When hexagonal KAuSb (space group No. 194) is calculated with r2SCAN+rVV10, the net magnetic moment is 0.09 μB per atom.
When rock salt YbO is calculated with r²SCAN, the net magnetic moment is 0.00 μB per atom.
We ran r²SCAN on trigonal Mn3ClF (space group No. 156) (remark: the magnetic order is undecided) and found that its net magnetic moment is 0.99 μB per atom.
We ran HSE on monoclinic Lu2CuRuO6 (space group No. 14) and found that its net magnetic moment is 0.00 μB per atom.
We ran HSE06+D3 on Na2BiO2Cl (space group P-1) and found that its net magnetic moment is 0.00 μB per atom.
We ran GGA-PBE on orthorhombic TiNb2Sn (space group No. 40) and found that its net magnetic moment is 0.00 μB per atom.
We ran GGA-PBE on orthorhombic CaB2O2F4 (space group No. 43) and found that its net magnetic moment is 0.00 μB per atom.
We ran GGA-PBEsol on tetragonal CsRh2As2 (space group No. 139) and found that its net magnetic moment is 0.00 μB per atom.
We ran r²SCAN on orthorhombic EuPdGe (space group No. 62) and found that its net magnetic moment is 0.00 μB per atom.
We ran r²SCAN on monoclinic Li2Mn3Cl2F8 (space group No. 8) and found that its net magnetic moment is 0.00 μB per atom.
When monoclinic VCl4 (space group No. 13) is calculated with r2SCAN+U+rVV10 (remark: the magnetic order is undecided), the net magnetic moment is 0.20 μB per atom.
We ran r2SCAN+rVV10 on monoclinic NaNi2Se4 (space group No. 12) (remark: the magnetic order is undecided) and found that its net magnetic moment is 0.14 μB per atom.